First-principles data

When a neutral Pb vacancy in rock-salt PbTe (Fm-3m) (32-atom cell) is calculated with PBEsol, the mean outward shift of the defect site's first shell of neighbours is 0.004 Å and the largest shift of a host atom is 0.031 Å. We ran PBEsol on V_S⁰ in chalcopyrite AgGaS₂ (32-atom host supercell) and found that its mean outward shift of the defect site's first shell of neighbours is -0.636 Å and its largest shift of a host atom is 1.052 Å. When a neutral Zn-on-P antisite in chalcopyrite ZnGeP2 (I-42d) (32-atom cell) is calculated with PBE, the mean outward shift of the defect site's first shell of neighbours is 0.134 Å and the largest shift of a host atom is 0.275 Å. We ran PBE on a neutral Al-on-V antisite (5-fold site) in AlVC2 (P3m1) (32-atom cell) and found that its mean outward shift of the defect site's first shell of neighbours is 0.064 Å and its largest shift of a host atom is 0.087 Å. When Mo_W⁰ (next to 2 S and 4 Se) in Mo1 S2 Se2 W1 (Cm, no. 8) (24-atom host supercell) is calculated with PBE+D3(BJ), the mean outward shift of the defect site's first shell of neighbours is -0.003 Å and the largest shift of a host atom is 0.006 Å. When Zn_In⁰ in In1 O4 Sc1 Zn1 (R3m, no. 160) (28-atom host supercell) is calculated with PBEsol, the mean outward shift of the defect site's first shell of neighbours is -0.032 Å and the largest shift of a host atom is 0.067 Å. We ran LDA on V_Ge⁰ in Ge1 Sn3 (P2/m, no. 10) (32-atom host supercell) and found that its mean outward shift of the defect site's first shell of neighbours is -0.521 Å and its largest shift of a host atom is 2.100 Å. We ran PBEsol on Al_Ga⁰ in Al1 Ga2 In1 P4 (I4̄2m, no. 121) (32-atom host supercell) and found that its mean outward shift of the defect site's first shell of neighbours is 0.003 Å and its largest shift of a host atom is 0.005 Å. When V_Ge⁰ (6-fold site) in γ-Ge₃N₄ (Fd3̄m, no. 227) (28-atom host supercell) is calculated with PBEsol, the mean outward shift of the defect site's first shell of neighbours is 0.131 Å and the largest shift of a host atom is 0.162 Å. We ran PBE on V_N⁰ (site 2 of 4) in N3 Sc2 Y1 (P2/m, no. 10) (24-atom host supercell) and found that its mean outward shift of the defect site's first shell of neighbours is 0.076 Å and its largest shift of a host atom is 0.121 Å. We ran PBE on V_Au⁰ in C15 Au₂Bi (24-atom host supercell) and found that its mean outward shift of the defect site's first shell of neighbours is -0.109 Å and its largest shift of a host atom is 0.119 Å. We ran PBEsol on Al_As⁰ (site 5 of 6) in Al1 As6 Ga5 (P3m1, no. 156) (36-atom host supercell) and found that its mean outward shift of the defect site's first shell of neighbours is 0.036 Å and its largest shift of a host atom is 0.127 Å.